{"compound": "TaNb4P5", "space_group": "P-6m2", "method": "PET-OMat-S (machine-learned potential)", "incompressibility [GPa]": 187}
{"compound": "tetragonal KLaNb2O6", "space_group": "P4/mmm, No. 123", "method": "SevenNet-l3i5 (machine-learned potential)", "mean atomic volume [Å³ per atom]": 13.6}
{"compound": "Pb3C2Ge", "space_group": "P3m1", "method": "PET-OMAD-S (machine-learned potential)", "incompressibility [GPa]": 61}
{"compound": "rhombohedral Ag4AsH", "space_group": "R-3m, No. 166", "method": "GGA-PBEsol", "density of electronic states g(E) within roughly 0.2 eV on either side of the Fermi level [states/eV per atom]": 0.343}
{"compound": "GaScAl2O6", "space_group": "R3", "system": "+2% biaxial strain in the (0001) plane, other dimensions held", "method": "GGA-PBEsol", "average distance from each atom to its closest neighbor [Å]": 1.928, "minimum first-shell coordination distance d_min of Al [Å]": 1.893, "longest Al bond length in the first coordination shell [Å]": 2.016}
{"compound": "hexagonal ScAl2N3", "space_group": "P63mc, No. 186", "system": "at the lattice parameters of GaAl2N3", "method": "r²SCAN", "remark": "without LO-TO splitting", "highest optical phonon frequency at Γ [1/cm]": 912}
{"compound": "trigonal InPO4", "space_group": "P3121, No. 152", "method": "MS2", "average electron effective mass [m₀]": 0.48}
{"compound": "Bi2AlFeO6", "space_group": "R3", "system": "+3% uniaxial strain along [0001], other dimensions held", "method": "mBJ", "remark": "not the ground state", "maximum local spin moment [Bohr magnetons]": 4.118}
{"compound": "tetragonal CoPt3Ni2Si3", "space_group": "I-4m2, No. 119", "method": "AM05", "remark": "doubtful: it includes the strain energy of another functional's geometry", "E_form [eV/atom]": -0.16}
{"compound": "Fe7Pt", "space_group": "Cmmm", "method": "MACE-MPA-0 (machine-learned potential)", "lowest Γ-point phonon frequency excluding acoustic modes (imaginary reported as negative) [1/cm]": 106.2}
{"compound": "tetragonal Mn2Ni", "space_group": "P4/nmm, No. 129", "method": "GGA-PBEsol", "density of electronic states g(E) within roughly 0.2 eV on either side of the Fermi level [states/eV per atom]": 1.343, "spin polarisation in the vicinity of the Fermi level [%]": 10.61, "maximum local spin moment [Bohr magnetons]": 0.871}
{"compound": "Ag2Bi3", "space_group": "P-3m1", "method": "GGA-PBEsol", "theoretical band-gap energy [eV]": 0.00}
{"compound": "tetragonal Na2FCl", "space_group": "P4/mmm, No. 123", "method": "PET-MAD-S 1.6 (machine-learned potential)", "mean atomic volume [Å³ per atom]": 17.9}
{"compound": "TiVO4", "space_group": "Cmmm", "system": "+0.5% uniaxial strain along [001]", "method": "GGA-PBE", "magnetic moment per atom [Bohr magnetons per atom]": 0.17}
{"compound": "CuAu-I AlGaAs2", "system": "uniaxially strained by -1% along [100]", "method": "LDA", "theoretical min. direct gap [eV]": 1.031}
{"compound": "ZnP2O6", "space_group": "Cc", "system": "+2% biaxial strain in the (001) plane, other dimensions held", "method": "GGA-PBEsol", "average distance from each atom to its closest neighbor [Å]": 1.566, "minimum first-shell coordination distance d_min of O [Å]": 1.491, "longest O bond length in the first coordination shell [Å]": 1.613}
{"compound": "TiRu3O8", "space_group": "P2/m", "system": "-2% biaxial strain in the (001) plane", "method": "GFN1-xTB (tight binding)", "strain energy [meV/atom]": 6.093, "mean biaxial stress (tension positive) [GPa]": -4.587}
{"compound": "hexagonal HfSiC2", "space_group": "P63mc, No. 186", "system": "under 10 GPa", "method": "WC", "mean atomic volume [Å³ per atom]": 12.5}
{"compound": "Au2I3", "space_group": "R-3c", "system": "at 8 GPa", "method": "GGA-PBE", "a [Å]": 6.944, "density [g/cm3]": 9.378, "average distance from each atom to its closest neighbor [Å]": 2.877, "Au-site bond length averaged over the 7 nearest neighbours [Å]": 2.895}
{"compound": "Ge2Si3", "space_group": "R-3m", "system": "+3% biaxial strain in the (11-20) plane", "method": "PET-OMAD-S (machine-learned potential)", "strain energy [meV/atom]": 18.96, "mean biaxial stress (tension positive) [GPa]": 4.618}
{"compound": "cubic BaPbSn2O6", "space_group": "Fm-3m, No. 225", "method": "GGA-PBEsol", "theoretical band-gap energy [eV]": 0.63}
{"compound": "WMoAl10", "space_group": "P312", "system": "-0.5% uniaxial strain along [1-100]", "method": "EAM (force field)", "mean atomic volume [Å³ per atom]": 17.0}
{"compound": "WSiC2", "space_group": "P3m1", "method": "SevenNet-l3i5 (machine-learned potential)", "G_H [GPa]": 44.53, "E_Hill [GPa]": 125.9, "elastic tensor component C11 [GPa]": 347.1, "elastic tensor component C12 [GPa]": 206.8, "elastic tensor component C13 [GPa]": 158.6, "elastic tensor component C33 [GPa]": 462.8}
{"compound": "Si2As2O", "space_group": "Cmc21", "system": "-2.25% biaxial strain in the (100) plane", "method": "PBEsol+D3(BJ)", "hole conductivity effective mass (directional harmonic mean) [m₀]": 0.524}